Simulation summary

RS-DDH gives C₄H₆O₂ (P2₁/c, no. 14) (pressure: 3 GPa) a theoretical direct band gap of 8.838 eV.
hybrid DFT (HSE06) gives Ca₂Sb₂SeSr₂ (I4/mmm, no. 139) (cell parameters taken from Ba₂Ca₂Sb₂Se) a theoretical direct band gap of 1.510 eV and a hole effective mass mh* harmonically averaged over directions of 0.373 mₑ.
GW (G0W0@HSE06) gives tetragonal CaO₃Ti (ε_[110] = -1.5%, uniaxial) a theoretical direct band gap of 4.441 eV. Measurements on unstrained CaO3Ti (orthorhombic perovskite, Pnma) find a smallest direct gap of 3.5 eV (Gamma-Gamma, approximate).
hybrid DFT (HSE06) predicts that K2Sb2TeSe3 (P1) has a theoretical direct band gap of 1.848 eV.
v2-sregTM gives Sc₂SeTe₂ (R3̄m, no. 166) ((0001)-plane biaxial strain: +2.4%, cell clamped out of plane) a theoretical direct band gap of 1.203 eV.
hybrid DFT (HSE06) predicts that Pb4CdS2Te3 (Cm) (at 2 GPa) has a theoretical direct band gap of 1.112 eV.
HSE06@PBE gives As₃Cd₂I (C2/c, no. 15) (-1% (010) biaxial strain) a theoretical direct band gap of 1.718 eV.
evGW0@r2SCAN predicts that Sb₂SnTe₄ (R3̄m, no. 166) (ε_[11̄00] = -1.5%, uniaxial) has a theoretical direct band gap of 0.409 eV.
DD-r2SCANH gives BeCdSe₃Zn (Imm2, no. 44) (ε_[010] = -1.2%, uniaxial) a theoretical direct band gap of 2.690 eV.
DD-r2SCANH gives C₃H₆N₈O₆ (P1̄, no. 2) a theoretical direct band gap of 5.002 eV.
DD-PBE0 predicts that Br₂Ga (C2/m, no. 12) (pressure: 1.5 GPa) has a theoretical direct band gap of 3.855 eV and a median ħω of optical transitions of 8.258 eV.
optB88-vdW gives In7GaTe3Se5 (P3m1) (at 1.5 GPa) (remark: doubtful: the gap is so narrow that the bands may be crossed or inverted) a theoretical direct band gap of 0.100 eV.
hybrid DFT (HSE06) predicts that Al₆As₆GaIn₃Sb₄ (C2, no. 5) (+2% [100] uniaxial strain, lateral dimensions fixed) has a theoretical direct band gap of 1.246 eV, a strain-induced change in total energy of 3.103 meV/atom and a uniaxial stress (tension positive) of 1.836 GPa.
PBE0@PBE gives Ca₃O₆W (Fm3̄m, no. 225) (pressure: 3 GPa) a theoretical direct band gap of 5.364 eV.
TASK predicts that Be₂CuInTe₄ (I4̄2m, no. 121) has a theoretical direct band gap of 1.988 eV.
evGW@r2SCAN predicts that SiSn (I4̄, no. 82) (-1.6% (001) biaxial strain) has a theoretical direct band gap of 1.297 eV.